H|Si4|CH3 at +0.5% strain with 17×10¹² electrons per cm² was studied in VASP (PBE, rigid bands), where its Stark shift of the gap equals -47 meV.
Within VASP (PBE, rigid bands), Cl|Si1Ge1|H at +2.5% strain with 8×10¹² holes per cm² is found to have a Stark shift of the gap of -16 meV.
CN/Si2/CN under 2% tensile strain with electron doping of 2×10¹³ cm⁻² was studied in our DFT code (LDA, rigid bands), where its Stark shift of the gap equals -8 meV, its gate voltage equals -2.04 V and its capacitance-equivalent thickness equals 1.73 nm.